Relaxed structures from a DFT study of an N vacancy near the interface of pseudomorphic Al0.5Ga0.5N on GaN(0001)

They can include metastable forms and reference structures, such as a clean host or a free molecule. Learned potentials proposed many of the starting structures, and made any amorphous part.

A periodic cell (Al80Ga240N319, charge -1), relaxed in HSE06:
639
Lattice="12.7344 11.0283 0 -12.7344 11.0283 0 0 0 25.6158" pbc="T T T"
N -0.011 1.84 0.737
N -4.791 4.597 0.685
N -1.61 4.601 0.736
N 1.557 4.606 0.717
N 4.768 4.598 0.721
N -6.379 7.355 0.681
N -3.195 7.359 0.729
N -0.02 7.359 0.69
N 3.167 7.359 0.742
N 6.359 7.355 0.686
N -11.151 10.11 0.728
N -7.967 10.111 0.679
N -4.784 10.117 0.722
N -1.605 10.115 0.682
N 1.583 10.116 0.73
N 4.764 10.11 0.685
N 7.952 10.111 0.726
N 11.131 10.107 0.683
N -9.564 12.852 0.701
N -6.375 12.881 0.696
N -3.193 12.869 0.674
N -0.006 12.872 0.726
N 3.174 12.868 0.683
N 6.36 12.869 0.729
N 9.537 12.866 0.686
N -4.796 15.619 0.65
N -1.6 15.627 0.722
N 1.582 15.626 0.682
N 4.768 15.628 0.728
N -3.191 18.38 0.721
N -0.01 18.38 0.679
N 3.178 18.385 0.726
Ga -3.204 3.674 1.338
Ga 3.163 3.674 1.315
Ga -4.791 6.434 1.334
Ga 1.568 6.439 1.348
Ga 4.769 6.435 1.337
Ga -9.553 9.199 1.344
Ga -6.381 9.192 1.329
Ga -3.19 9.2 1.345
Ga -0.017 9.194 1.336
Ga 6.354 9.188 1.334
Ga 9.546 9.191 1.344
Ga 4.762 11.946 1.334
Ga 7.954 11.95 1.348
Ga 11.127 11.944 1.335
Ga -7.967 11.95 1.324
Ga -4.785 11.961 1.33
Ga -1.607 11.95 1.33
Ga 1.588 11.954 1.348
Ga -6.378 14.713 1.336
Ga -3.205 14.707 1.316
Ga -0.005 14.711 1.344
Ga 3.17 14.704 1.334
Ga 6.361 14.709 1.349
Ga -4.791 17.454 1.321
Ga -1.596 17.466 1.342
Ga 1.579 17.463 1.331
Ga 4.772 17.469 1.346
Ga -0.014 20.216 1.332
Ga -0.017 3.68 1.361
Ga -1.602 6.441 1.352
Ga 3.178 9.197 1.352
Ga -11.149 11.949 1.353
N -3.196 3.676 3.301
N -0.012 3.677 3.316
N 3.172 3.677 3.291
N -4.785 6.434 3.297
N -1.6 6.437 3.309
N 1.579 6.438 3.309
N 4.769 6.437 3.3
N -9.555 9.194 3.303
N -6.375 9.191 3.293
N -3.19 9.195 3.303
N -0.01 9.193 3.299
N 3.178 9.196 3.309
N 6.358 9.191 3.297
N 9.545 9.191 3.302
N -11.151 11.948 3.311
N -7.963 11.948 3.291
N 4.767 11.948 3.297
N 7.953 11.949 3.306
N 11.131 11.946 3.299
N -4.782 11.953 3.292
N -1.601 11.95 3.293
N 1.587 11.952 3.305
N -6.372 14.707 3.296
N -3.195 14.707 3.283
N -0.005 14.708 3.301
N 3.175 14.705 3.296
N 6.361 14.707 3.306
N -4.784 17.459 3.287
N -1.596 17.464 3.3
N 1.584 17.463 3.294
N 4.771 17.464 3.304
N -0.009 20.218 3.296
Ga -0.01 1.837 3.935
Ga -4.783 4.597 3.936
Ga -1.604 4.597 3.936
Ga 1.585 4.596 3.931
Ga 4.765 4.596 3.921
Ga -6.373 7.356 3.933
Ga -3.193 7.355 3.931
Ga -0.009 7.357 3.939
Ga 3.176 7.354 3.93
Ga 6.361 7.352 3.927
Ga -11.15 10.109 3.931
Ga -7.964 10.114 3.93
Ga -4.784 10.114 3.924
Ga -1.599 10.114 3.933
Ga 1.583 10.112 3.932
Ga 4.77 10.111 3.935
Ga 7.951 10.109 3.93
Ga 11.136 10.109 3.933
Ga -9.556 12.87 3.926
Ga -6.374 12.869 3.925
Ga -3.192 12.871 3.924
Ga -0.008 12.869 3.928
Ga 3.178 12.869 3.934
Ga 6.359 12.867 3.932
Ga 9.544 12.867 3.936
Ga -4.783 15.625 3.927
Ga -1.602 15.624 3.923
Ga 1.586 15.626 3.932
Ga 4.767 15.625 3.931
Ga -3.193 18.379 3.925
Ga -0.006 18.382 3.932
Ga 3.176 18.383 3.929
N -0.006 1.837 5.895
N -4.78 4.596 5.895
N -1.599 4.596 5.896
N 1.587 4.596 5.893
N 4.771 4.595 5.885
N -6.371 7.353 5.892
N -3.19 7.353 5.892
N -0.006 7.354 5.897
N 3.179 7.353 5.891
N 6.364 7.353 5.888
N -11.147 10.108 5.891
N -7.963 10.11 5.889
N -4.78 10.111 5.886
N -1.596 10.111 5.891
N 1.587 10.11 5.893
N 4.772 10.111 5.894
N 7.955 10.11 5.891
N 11.139 10.109 5.893
N -9.555 12.867 5.888
N -6.371 12.867 5.886
N -3.188 12.868 5.885
N -0.004 12.867 5.889
N 3.18 12.867 5.893
N 6.363 12.867 5.893
N 9.546 12.867 5.896
N -4.779 15.624 5.887
N -1.597 15.624 5.885
N 1.588 15.625 5.891
N 4.771 15.624 5.892
N -3.188 18.381 5.887
N -0.004 18.381 5.891
N 3.179 18.381 5.89
Ga -3.188 3.676 6.528
Ga -0.005 3.676 6.525
Ga 3.18 3.677 6.52
Ga -4.78 6.434 6.526
Ga -1.598 6.434 6.528
Ga 1.588 6.434 6.524
Ga 4.771 6.433 6.52
Ga -9.555 9.191 6.523
Ga -6.371 9.192 6.522
Ga -3.189 9.192 6.522
Ga -0.004 9.192 6.526
Ga 3.179 9.19 6.525
Ga 6.364 9.19 6.523
Ga 9.546 9.19 6.523
Ga -11.146 11.948 6.523
Ga -7.963 11.949 6.52
Ga -4.78 11.949 6.519
Ga -1.596 11.949 6.52
Ga 1.587 11.948 6.525
Ga 4.772 11.948 6.526
Ga 7.954 11.947 6.527
Ga 11.138 11.947 6.527
Ga -6.372 14.705 6.518
Ga -3.188 14.705 6.519
Ga -0.005 14.705 6.521
Ga 3.18 14.705 6.525
Ga 6.362 14.704 6.527
Ga -4.779 17.462 6.52
Ga -1.596 17.462 6.52
Ga 1.588 17.463 6.524
Ga 4.771 17.462 6.525
Ga -0.004 20.219 6.525
N -3.185 3.675 8.486
N -0.002 3.675 8.486
N 3.182 3.676 8.478
N -4.777 6.433 8.484
N -1.594 6.432 8.488
N 1.591 6.433 8.482
N 4.774 6.433 8.481
N -9.553 9.19 8.484
N -6.368 9.189 8.479
N -3.185 9.189 8.483
N -0.001 9.19 8.483
N 3.182 9.19 8.485
N 6.366 9.191 8.481
N 9.549 9.19 8.484
N -11.145 11.947 8.483
N -7.96 11.947 8.478
N -4.776 11.946 8.479
N -1.592 11.947 8.478
N 1.591 11.947 8.485
N 4.775 11.947 8.484
N 7.957 11.947 8.487
N 11.141 11.947 8.485
N -6.368 14.704 8.479
N -3.183 14.704 8.477
N 0 14.704 8.482
N 3.183 14.704 8.483
N 6.365 14.703 8.487
N -4.776 17.462 8.478
N -1.592 17.462 8.481
N 1.591 17.462 8.482
N 4.774 17.461 8.485
N -0.001 20.219 8.483
Ga -0.002 1.837 9.121
Ga -4.775 4.595 9.119
Ga -1.593 4.593 9.122
Ga 1.592 4.595 9.115
Ga 4.773 4.594 9.114
Ga -6.367 7.353 9.116
Ga -3.186 7.351 9.119
Ga 0.001 7.352 9.117
Ga 3.182 7.35 9.118
Ga 6.367 7.352 9.112
Ga -11.145 10.109 9.119
Ga -7.959 10.11 9.113
Ga -4.777 10.107 9.115
Ga -1.592 10.109 9.114
Ga 1.59 10.108 9.12
Ga 4.776 10.108 9.117
Ga 7.957 10.107 9.12
Ga 11.143 10.11 9.118
Ga -9.551 12.867 9.112
Ga -6.369 12.865 9.113
Ga -3.182 12.866 9.109
Ga -0.002 12.865 9.116
Ga 3.184 12.866 9.117
Ga 6.365 12.865 9.122
Ga 9.551 12.866 9.12
Ga -4.775 15.624 9.11
Ga -1.593 15.623 9.114
Ga 1.592 15.624 9.115
Ga 4.773 15.623 9.12
Ga -3.185 18.38 9.116
Ga 0 18.382 9.116
Ga 3.181 18.38 9.119
N 0 1.836 11.081
N -4.772 4.594 11.076
N -1.592 4.591 11.082
N 1.596 4.595 11.071
N 4.775 4.592 11.072
N -3.184 7.348 11.079
N 3.183 7.348 11.077
N -6.364 7.352 11.073
N 0.005 7.35 11.074
N 6.371 7.353 11.067
N -11.143 10.108 11.079
N -7.956 10.108 11.069
N -4.776 10.103 11.073
N -1.587 10.107 11.07
N 1.592 10.105 11.079
N 4.779 10.108 11.074
N 7.958 10.106 11.08
N 11.147 10.11 11.075
N -9.548 12.867 11.067
N -6.368 12.861 11.071
N -3.177 12.865 11.064
N 0.001 12.863 11.076
N 3.188 12.866 11.074
N 6.366 12.863 11.082
N 9.554 12.866 11.077
N -4.769 15.624 11.066
N -1.589 15.623 11.072
N 1.597 15.624 11.072
N 4.775 15.621 11.08
N -3.182 18.38 11.074
N 0.005 18.383 11.072
N 3.183 18.379 11.079
Ga -3.183 3.673 11.721
Ga 0.007 3.676 11.712
Ga 3.184 3.673 11.715
Ga -4.776 6.43 11.719
Ga -1.587 6.432 11.708
Ga 1.593 6.428 11.721
Ga 4.78 6.432 11.703
Ga -9.548 9.192 11.707
Ga -6.368 9.188 11.715
Ga -3.179 9.188 11.704
Ga 0.001 9.185 11.718
Ga 3.188 9.187 11.709
Ga 6.367 9.186 11.719
Ga 9.555 9.191 11.708
Ga -11.137 11.949 11.71
Ga -7.962 11.945 11.711
Ga -4.769 11.945 11.696
Ga -1.59 11.943 11.713
Ga 1.596 11.945 11.707
Ga 4.775 11.942 11.72
Ga 7.963 11.946 11.71
Ga 11.143 11.946 11.722
Ga -6.362 14.703 11.698
Ga -3.18 14.701 11.706
Ga 0.005 14.704 11.704
Ga 3.184 14.701 11.718
Ga 6.371 14.703 11.709
Ga -4.775 17.462 11.709
Ga -1.587 17.463 11.704
Ga 1.591 17.46 11.718
Ga 4.779 17.462 11.707
Ga 0.001 20.218 11.72
N -4.733 11.958 13.645
N -6.325 14.717 13.648
N -3.209 3.656 13.687
N 0.04 3.693 13.665
N 3.16 3.657 13.676
N -4.802 6.413 13.685
N -1.555 6.447 13.661
N 1.569 6.411 13.687
N 4.813 6.448 13.652
N -9.517 9.208 13.661
N -6.394 9.171 13.681
N -3.146 9.203 13.657
N -0.024 9.168 13.683
N 3.221 9.202 13.663
N 6.341 9.168 13.685
N 9.586 9.209 13.662
N -7.99 11.927 13.674
N -1.613 11.925 13.678
N 4.75 11.925 13.687
N 11.118 11.93 13.688
N -11.105 11.967 13.663
N 1.629 11.961 13.66
N 7.994 11.961 13.664
N -3.199 14.683 13.668
N 0.04 14.72 13.657
N 3.159 14.684 13.684
N 6.402 14.719 13.663
N -4.799 17.448 13.671
N 1.566 17.444 13.684
N -1.555 17.48 13.657
N 4.809 17.478 13.661
N -0.024 20.203 13.687
Al -4.76 15.625 14.241
Ga 0.011 1.839 14.288
Al -4.771 4.592 14.27
Ga -1.581 4.593 14.285
Al 1.604 4.59 14.278
Ga 4.786 4.592 14.274
Ga -3.175 7.349 14.281
Al 0.006 7.346 14.27
Ga 3.196 7.345 14.288
Al 6.369 7.345 14.269
Al -6.364 7.351 14.268
Ga -11.134 10.116 14.288
Al -7.957 10.11 14.267
Ga -4.766 10.107 14.275
Al -1.586 10.104 14.265
Ga 1.601 10.105 14.282
Al 4.78 10.102 14.272
Ga 7.964 10.106 14.286
Al 11.146 10.109 14.271
Al -9.544 12.871 14.275
Ga -6.358 12.855 14.258
Al -3.176 12.862 14.256
Ga 0.01 12.865 14.278
Al 3.188 12.862 14.268
Ga 6.374 12.864 14.284
Al 9.554 12.863 14.272
Ga -1.58 15.624 14.275
Al 1.597 15.622 14.266
Ga 4.783 15.624 14.282
Ga -3.176 18.381 14.28
Al 0.004 18.382 14.268
Ga 3.19 18.384 14.282
N -3.203 12.843 16.149
N -4.772 15.613 16.121
N 0.039 1.853 16.244
N -4.802 4.573 16.165
N -1.554 4.606 16.24
N 1.582 4.57 16.173
N 4.831 4.6 16.218
N -6.395 7.333 16.163
N -0.026 7.327 16.163
N 6.338 7.322 16.163
N -3.148 7.362 16.237
N 3.226 7.355 16.243
N -11.106 10.136 16.245
N -7.987 10.091 16.161
N -4.737 10.116 16.229
N -1.616 10.085 16.159
N 1.629 10.119 16.238
N 4.751 10.082 16.167
N 7.989 10.119 16.244
N 11.116 10.092 16.166
N 3.159 12.844 16.163
N 9.523 12.843 16.167
N -9.571 12.861 16.169
N -6.326 12.855 16.198
N 0.039 12.88 16.234
N 6.401 12.879 16.241
N -1.545 15.642 16.23
N 1.57 15.606 16.16
N 4.81 15.64 16.239
N -3.146 18.398 16.236
N -0.024 18.367 16.163
N 3.218 18.4 16.239
Al -6.321 14.688 16.741
Ga -3.185 3.668 16.812
Al 0.023 3.679 16.811
Ga -4.78 6.426 16.809
Al -1.579 6.43 16.807
Ga 1.592 6.42 16.817
Al 4.793 6.405 16.828
Al -9.539 9.199 16.807
Ga -6.372 9.188 16.807
Al -3.17 9.187 16.801
Ga -0.002 9.178 16.809
Al 3.198 9.18 16.808
Ga 6.361 9.166 16.821
Al 9.562 9.192 16.807
Ga -7.961 11.949 16.808
Al -4.757 11.943 16.79
Ga -1.592 11.938 16.802
Al 1.605 11.944 16.803
Ga 4.772 11.933 16.811
Al 7.968 11.943 16.808
Ga 11.143 11.944 16.815
Al -11.118 11.966 16.822
Ga -3.178 14.697 16.794
Al 0.017 14.706 16.799
Ga 3.182 14.696 16.808
Al 6.378 14.704 16.805
Ga -4.778 17.45 16.803
Al -1.578 17.466 16.802
Ga 1.589 17.458 16.808
Al 4.785 17.466 16.804
Ga 0 20.221 16.813
Ga 3.216 3.686 16.857
N -6.19 14.652 18.572
N 0.044 3.697 18.697
N -1.556 6.447 18.699
N 4.814 6.415 18.714
N -9.512 9.219 18.7
N -3.14 9.199 18.694
N 3.222 9.199 18.698
N 9.589 9.209 18.7
N -4.709 11.94 18.68
N -11.084 11.993 18.717
N 1.635 11.962 18.696
N 7.993 11.957 18.702
N -3.164 14.679 18.749
N 0.055 14.723 18.692
N 6.403 14.72 18.698
N -1.547 17.486 18.696
N 4.811 17.483 18.698
N -3.214 3.654 18.77
N 3.211 3.697 18.81
N -4.808 6.413 18.767
N 1.558 6.416 18.767
N 6.336 9.147 18.783
N -6.397 9.175 18.765
N -0.027 9.168 18.765
N -7.982 11.94 18.765
N -1.606 11.922 18.759
N 4.748 11.919 18.769
N 11.117 11.932 18.772
N 3.161 14.684 18.766
N -4.8 17.437 18.762
N 1.566 17.447 18.767
N -0.021 20.212 18.771
Ga 0.019 1.853 19.347
Al -4.78 4.59 19.337
Ga -1.574 4.594 19.344
Al -0.003 7.344 19.342
Ga 3.203 7.331 19.336
Al -6.373 7.353 19.335
Ga -3.171 7.351 19.338
Ga -11.122 10.139 19.345
Al -7.961 10.123 19.338
Ga -4.756 10.106 19.332
Al -1.591 10.101 19.333
Ga 1.606 10.105 19.337
Al 4.77 10.091 19.34
Ga 7.962 10.099 19.342
Al 11.139 10.109 19.339
Ga -6.326 12.863 19.298
Al -3.172 12.858 19.321
Ga 0.019 12.87 19.332
Al 3.183 12.858 19.336
Ga 6.377 12.865 19.338
Al 9.546 12.858 19.34
Al -4.741 15.602 19.3
Ga -1.56 15.63 19.331
Al 1.597 15.623 19.334
Ga 4.788 15.63 19.336
Ga -3.175 18.381 19.335
Al 0.001 18.387 19.336
Ga 3.195 18.396 19.337
Al 1.609 4.594 19.359
Al 6.342 7.305 19.36
Al -9.526 12.92 19.383
Ga 4.996 4.53 19.507
N -4.827 4.577 21.228
N 1.445 4.601 21.227
N -6.41 7.341 21.228
N -0.064 7.346 21.233
N -7.999 10.113 21.23
N -1.632 10.092 21.226
N 4.731 10.085 21.233
N 11.1 10.089 21.231
N -3.205 12.843 21.216
N 3.149 12.848 21.229
N 9.502 12.837 21.232
N -4.734 15.6 21.198
N 1.565 15.611 21.227
N -0.034 18.375 21.229
N 0.016 1.862 21.308
N -1.602 4.612 21.305
N 6.256 7.258 21.258
N -3.166 7.37 21.299
N 3.159 7.405 21.291
N -4.742 10.122 21.294
N 1.609 10.14 21.298
N 7.967 10.104 21.303
N -11.106 10.163 21.304
N -6.314 12.857 21.265
N 0.033 12.891 21.294
N 6.391 12.882 21.3
N -9.569 12.957 21.271
N -1.535 15.649 21.293
N 4.802 15.647 21.298
N -3.166 18.396 21.296
N 3.211 18.413 21.299
Al -6.34 14.715 21.693
Ga -3.216 3.666 21.868
Al -0.032 3.684 21.88
Al 4.617 6.348 21.921
Ga -4.796 6.431 21.864
Al -1.603 6.435 21.87
Ga 1.551 6.427 21.869
Ga 6.327 9.139 21.868
Al -9.547 9.216 21.866
Ga -6.385 9.201 21.86
Al -3.182 9.193 21.865
Ga -0.019 9.188 21.866
Al 3.171 9.203 21.869
Al 9.547 9.188 21.866
Al -4.76 11.948 21.854
Ga -1.598 11.942 21.859
Ga 4.763 11.935 21.866
Al 7.952 11.936 21.867
Ga 11.128 11.942 21.869
Al -11.114 12.012 21.874
Ga -7.983 11.991 21.857
Al 1.594 11.956 21.866
Ga -3.161 14.695 21.856
Al 0.016 14.714 21.865
Ga 3.175 14.701 21.865
Al 6.363 14.707 21.867
Ga -4.809 17.439 21.852
Al -1.59 17.471 21.861
Ga 1.581 17.466 21.863
Al 4.775 17.473 21.866
Ga -0.004 20.233 21.864
Ga 3.2 3.955 21.954
N -6.378 14.756 23.648
N -3.239 3.655 23.829
N -0.001 3.699 23.779
N -4.822 6.416 23.825
N 1.532 6.418 23.84
N -1.575 6.457 23.768
N 4.792 6.477 23.808
N -9.522 9.217 23.763
N -6.409 9.178 23.821
N -3.158 9.217 23.762
N -0.046 9.178 23.828
N 3.203 9.217 23.767
N 6.322 9.172 23.828
N 9.577 9.21 23.763
N -8.005 11.938 23.822
N -1.631 11.933 23.821
N 4.733 11.928 23.827
N 11.095 11.927 23.83
N -11.125 11.967 23.772
N -4.748 11.979 23.751
N 1.62 11.974 23.763
N 7.983 11.965 23.764
N -3.226 14.687 23.816
N 0.031 14.729 23.762
N 3.143 14.688 23.825
N 6.39 14.725 23.764
N -4.82 17.447 23.814
N 1.553 17.446 23.823
N -1.563 17.485 23.758
N 4.802 17.486 23.762
N -0.042 20.202 23.824
N 3.079 3.641 23.941
Ga -6.382 12.9 24.342
Ga -0.007 1.845 24.396
Al -4.794 4.596 24.4
Ga -1.612 4.601 24.397
Al 1.547 4.596 24.435
Ga 4.731 4.598 24.364
Al -6.38 7.358 24.396
Ga -3.192 7.361 24.39
Al -0.022 7.356 24.404
Ga 3.16 7.361 24.404
Al 6.352 7.353 24.399
Ga -11.147 10.119 24.387
Al -7.969 10.121 24.392
Ga -4.781 10.124 24.383
Al -1.605 10.114 24.397
Ga 1.585 10.118 24.391
Al 4.76 10.106 24.4
Ga 7.953 10.11 24.386
Al 11.13 10.108 24.397
Al -9.577 12.865 24.41
Al -3.195 12.87 24.389
Ga -0.002 12.874 24.388
Al 3.173 12.867 24.399
Ga 6.363 12.869 24.39
Al 9.535 12.863 24.4
Al -4.81 15.622 24.353
Ga -1.597 15.63 24.384
Al 1.582 15.626 24.397
Ga 4.772 15.631 24.39
Ga -3.19 18.381 24.381
Al -0.011 18.382 24.394
Ga 3.182 18.392 24.387
